Co<sub>3</sub>Ag (space group I4/mmm), spins ferromagnetic
functional: LAK
electronic density of states near the Fermi level (within about 0.4 eV): 0.732 states/eV per atom
spin polarization near the Fermi level: -67.22 %
max. atomic spin moment m<sub>s</sub>: 2.094 μ_B

Cd<sub>5</sub>ZnO<sub>6</sub> (space group P2/m)
functional: DFT-PBE
remark: doubtful
electronic density of states near the Fermi level (within about 0.4 eV): 0.044 states/eV per atom

Zr<sub>5</sub>TiN<sub>6</sub> (space group Pmmm), -1% biaxial strain in the (001) plane
functional: rSCAN
electronic density of states near the Fermi level (within about 0.4 eV): 0.342 states/eV per atom

Al4Hf3C6 (space group R-3m), +0.75% biaxial strain in the (0001) plane
functional: DFT-PBEsol
remark: doubtful: the k-mesh, or the interpolation on it, may be too coarse
electronic density of states near the Fermi level (within about 0.4 eV): 0.143 states/eV per atom

ReTe2 (space group Pa-3)
functional: DFT (LDA)
remark: doubtful
electronic density of states near the Fermi level (within about 0.4 eV): 1.024 states/eV per atom

Mn<sub>2</sub>FeTe<sub>3</sub> (space group R32)
functional: WC
electronic density of states near the Fermi level (within about 0.4 eV): 1.035 states/eV per atom
spin polarization near the Fermi level: -41.32 %
max. atomic spin moment m<sub>s</sub>: 3.574 μ_B

Ta2Re2SeTe7 (space group P3m1)
functional: rVV10
electronic density of states near the Fermi level (within about 0.4 eV): 0.736 states/eV per atom

NbW<sub>3</sub>S<sub>4</sub>Se<sub>4</sub> (space group Pm)
functional: DFT-PBE
electronic density of states near the Fermi level (within about 0.4 eV): 0.242 states/eV per atom

InBPAs (space group P3m1)
functional: WC
electronic density of states near the Fermi level (within about 0.4 eV): 0.386 states/eV per atom

TaWAl2N4 (space group P3m1)
functional: r2SCAN+rVV10
electronic density of states near the Fermi level (within about 0.4 eV): 0.467 states/eV per atom

TiNb<sub>3</sub>O<sub>8</sub> (space group Immm), -1% biaxial strain in the (001) plane
functional: r2SCAN+rVV10
electronic density of states near the Fermi level (within about 0.4 eV): 0.321 states/eV per atom

Mo3Si5C8 (space group P3m1), +2% biaxial strain in the (10-10) plane, other dimensions held
functional: PW91
electronic density of states near the Fermi level (within about 0.4 eV): 0.414 states/eV per atom